Computed values

- Mg2SnGeO6 (space group C2/m): rigid-ion Morse (force field) (remark: doubtful: the cell and its end members may not have kept one structure) E$_{mix}$ (ref. MgGeO$_{3}$ and MgSnO$_{3}$, both Cmcm) 9.105 meV/atom